First-principles data

## rhombohedral Zr3V3Au2 (space group R32)
DFT (LDA) results
remark: doubtful: it includes the strain energy of another functional's geometry
V3Au–Zr3Au mixing energy (Pm-3n endmembers as reference): 60.80 meV atom⁻¹